## a-InGaZnO (In:Ga:Zn = 2:1:2), O atom (bonded to 2 In and 2 Zn; 3.01 Å from the defect) at interstitial H (charge +1; as a hydroxyl; nearest metals Zn at 2.5 Å, Zn at 2.6 Å, In at 2.8 Å, Zn at 2.9 Å and Zn at 3.0 Å)
HSE06 on r²SCAN geometries results
remark: such values missed their lab check; a learned potential made the glass
nuclear quadrupole coupling constant C_Q of ¹⁷O: 3.57 MHz

## gas-phase dissociative electron attachment e⁻ + Sn(O)Me → SnMe⁻ + O
r²SCAN-D4//ωB97X-D3(BJ) results
remark: not checked against measurements
thermodynamic threshold (T = 0 K): 2.91 eV